At the HSE06 level, neutral antisite Si on the B sublattice in YFe2BSi (space group I4mm, tetragonal) (25-atom cell, chemical potentials of the pure elements) (remark: doubtful: it includes the strain energy of another functional's geometry) shows a defect formation energy of -0.46 eV.

At the r²SCAN+SOC level, a neutral vacant Cu site in ZrCu4Al8 (space group Immm, orthorhombic) (26-atom cell, chemical potentials of the pure elements) (remark: doubtful: it includes the strain energy of another functional's geometry) shows a defect formation energy of 0.84 eV.

According to r2SCAN, a neutral In vacancy in Sr3RhIn3Sn2 (space group P31m) (27-atom cell, from the pure elements) has a defect formation energy of 1.47 eV.

According to HSE06, neutral antisite Y on the Cu sublattice in Y2Ni4CuP3 (space group P-4m2, tetragonal) (40-atom cell, chemical potentials of the pure elements) (remark: doubtful: it includes the strain energy of another functional's geometry) has a defect formation energy of 1.02 eV.

At the LDA level, a neutral vacant C site in Y5C (space group R-3m, rhombohedral) (Y-rich limit, 24-atom supercell) (remark: doubtful: it includes the strain energy of another functional's geometry) shows a defect formation energy of 0.66 eV.

At the HSE06 level, a neutral vacant Cu site in BaCuBi (space group P6_3/mmc, hexagonal) (24-atom cell, chemical potentials of the pure elements) (remark: doubtful: it includes the strain energy of another functional's geometry) shows a defect formation energy of 0.43 eV.

At the HSE06 level, a neutral vacant Rh site (site 1 of 2) in IrRh4Al5 (space group P4/mmm, tetragonal) (40-atom cell, chemical potentials of the pure elements) (remark: doubtful: it includes the strain energy of another functional's geometry) shows a defect formation energy of 2.77 eV.

At the r²SCAN+SOC level, neutral antisite Te on the Sb sublattice (site 1 of 2) in Ba8Sb5Te (space group I-4, tetragonal) (28-atom cell, chemical potentials of the pure elements) (remark: doubtful: it includes the strain energy of another functional's geometry) shows a defect formation energy of -2.02 eV.

According to r2SCAN, neutral antisite Ir on the Pt sublattice (next to 2 Ir and 10 Pt) in IrPt7 (space group Fm-3m, cubic) (Pt-rich limit, 32-atom supercell) (remark: doubtful) has a defect formation energy of -0.26 eV.

According to PET-OMat-S (machine-learned potential), neutral antisite Au on the Ru sublattice in Nb6RuAu (space group Pm-3, cubic) (32-atom cell, chemical potentials of the pure elements) has a defect formation energy of 0.10 eV.

At the HSE06 level, neutral antisite Zr on the Ti sublattice in Zr2TiMoC4 (space group C2/m, monoclinic) (32-atom cell, chemical potentials of the pure elements) (remark: doubtful: it includes the strain energy of another functional's geometry) shows a defect formation energy of 0.10 eV.

At the LAK level, the neutral Sb self-interstitial in FeNiSb6 (space group C2/m, monoclinic) (32-atom cell, chemical potentials of the pure elements) (remark: doubtful: it includes the strain energy of another functional's geometry) shows a defect formation energy of 2.60 eV.